Computed values

We ran TASK on V_O near the amorphous-Al2O3/SnO(001) interface (SnO side of interface 2, depth 2.8 Å, 4 Sn first neighbours) (remark: one site in one model; one charge is only metastable; not converged with the cell's size; the same calculation in HSE06 missed its lab check) and found that its E_t − E_v (+2/+1), SnO is -0.15 eV.